Calculated properties

[DFT (r2SCAN)] 4H-SiC (space group P63mc), interstitial Si, 4H polytype, charge -2, on the Si site with 4 C at 1.88 to 1.89 Å (remark: such values missed their lab check; the frozen core may make Si's shifts 10 to 20% too large): silicon 2p initial-state core-level shift (CLS) in binding energy with respect to the pristine crystal, for the one atom with the lower value among 2 inequivalent types 1.0 Å from the center of the defect = -2.75 eV, initial-state chemical shift of the silicon 2p binding energy, referenced to the perfect lattice, for the atom with the higher value of 2 distinct kinds lying 1.0 Å from the centre of the defect = -2.64 eV, initial-state E_B(defective) − E_B(pristine) for Si 2p, averaged over 2 atoms 2.7 Å from the defect center = -0.69 eV, initial-state E_B(defective) − E_B(pristine) for Si 2p, averaged over 2 atoms 3.1 Å from the defect center = -0.79 eV, silicon 2p initial-state core-level shift (CLS) in binding energy with respect to the pristine crystal, for the one atom with the lower value among 2 inequivalent types 3.2 Å from the center of the defect = -0.88 eV, average initial-state Si 2p core-level shift (CLS, binding-energy scale) from pristine bulk for 2 atoms in the shell 3.2 Å from the defect center, higher in value of the shell's 2 environments = -0.65 eV
[HISS] monoclinic HfO2, Ti replacing Hf, μ_tot(q = -1) = 1 μB, μ_tot(q = -2) = 2 μB (remark: such values missed their lab check): Franck-Condon photoionization energy for electron release from charge -2 = 1.74 eV
[r2SCAN+rVV10] a-SiO2, reaction Si-O + NH3 → Si-NH2 + H-O of one molecule with one Si-O bond, one 1.61 Å bond taken as typical, in a 158° Si–O–Si linkage with 4 O on the attacked Si and 2 Si on the leaving-group O, reactant state with the molecule nearby (remark: a learned potential made the glass; other bonds change too): partial charge of the attacked silicon from Bader analysis = 3.27 e, atoms-in-molecules (AIM) net charge of the leaving oxygen = -1.64 e, q_Bader(N of the molecule) = -1.33 e, QTAIM charge of the transferred H atom = 0.47 e
[r2SCAN+rVV10] In-doped wurtzite AlN with In on 8.33% of cation sites, biaxially strained (-2%) (0001) film, single Al44In4N48 SQS, coherent polarization reversal through the layered hexagonal phase (remark: this method missed its lab check; real films switch at far lower fields): ideal coercive field from the steepest point of the switching energy profile, forward = 49.8 MV/cm, theoretical intrinsic coercivity from the steepest slope of the polarization-reversal path, backward = 49.8 MV/cm